La3Ni2N3P2 (space group No. 139), (100) face, 3.8 Å film by r2SCAN meta-GGA -> N(E) within ~0.2 eV of E_F 0.494 states/eV per atom
W5As4 (space group No. 87), (110) face, 20.3 Å film by HSE06 hybrid DFT -> calculated E_gap 0.00 eV